DFT results

Crystal; Space group; Case; Functional; Remark; Result; lab value
face-centered cubic Pt; -; neutral V_Pt, 27-atom cell, from the pure elements; GFN1-xTB (tight binding); -; formation energy -0.31 eV; Pt (Fm-3m): vacancy formation energy = 1.4 eV (quenched-in resistivity)
LaBiAl2O6; I-42m; (100) surface, 10.7 Å film; PET-MAD-S 1.6 (machine-learned potential); -; surface energy 1.43 J/m2; -
rutile CrO2; P42/mnm; (001) face, 7.2 Å film; r²SCAN; -; ionization potential 6.41 eV; -
body-centered cubic Mo; -; (111) face, 6.3 Å film; GGA-PBE; -; work function 3.93 eV; work function = 4.3 eV (single crystal, (111) face, thermionic emission)
wurtzite MgTe; P63mc; I_Te, under -0.5% of biaxial strain in the (0001) plane, 1 in 18; GGA-PBE; -; "lattice constant a 4.585 Å; lattice constant c 7.587 Å; mean distance from the doped site to its 4 nearest neighbours 3.013 Å; change in volume per atom 0.771 %"; -
MgIn2S4; I41/amd; Sb_S, 1 in 16; GGA-PBEsol; doubtful; "net spin moment of the cell 0.220 μB; largest spin moment on one atom 0.049 μB"; -
GaAl2NAs2; Imm2; (100) face, 5.7 Å film; LDA; -; ionization potential 5.29 eV; -
Ga4AlAs5; R3m; Cd substituting for Ga (site 4 of 4), 1 in 16; GGA-PBE; doubtful; "net spin moment of the cell 0.481 μB; largest spin moment on one atom 0.044 μB"; -
CSi3; P3m1; (11-20) face, 6.8 Å film; optB88-vdW; -; ionization potential 4.72 eV; -
HfZrSi2O8; I-4m2; neutral Zr_Si (site 2 of 2), 36-atom cell, from the pure elements; r²SCAN; doubtful: it includes the strain energy of another functional's geometry; formation energy 1.69 eV; -
NbV2Si6; C222; (001) surface, 19.4 Å film; GGA-PBE; -; "mean distance to the nearest neighbour 2.507 Å; distance between the film's outermost nuclei 17.43 Å; shortest distance between two atoms 2.446 Å"; -
Li2PtF6; P42/mnm; (001) face, 9.2 Å film; HSE06@PBE; -; calculated smallest direct gap 4.710 eV; -
SnGeSi2O8; C2; -; rigid-ion Morse (force field); -; volume 16.8 Å³/atom; -
NaZnSb; -; (100) film, about 9 Å thick, with Sn for the outermost Zn; HSEsol; -; electron affinity 3.28 eV; -
TaWAl10; P312; neutral V_Al (site 1 of 5), 36-atom cell; GGA-PBEsol; doubtful; density of states within about 0.4 eV of the Fermi level 0.385 states/eV per atom; -
MoVTe4; P-6m2; neutral vanadium-on-tellurium antisite defect (next to 3 Mo), 24-atom cell; rev-vdW-DF2; -; "mean outward shift of the defect site's first shell of neighbours -0.112 Å; largest shift of a host atom 0.116 Å"; -